PBE0@PBE run on HfO2 (1 0 0) surface (#137), 5.4 Å film finished: computed energy gap = 5.0 eV; vs measured: bulk HfO2 (phase not stated): band gap = 5.68 eV (approximate value)
r2SCAN run on Hf5ZrN6O3 (#8) finished: computed energy gap = 2.3 eV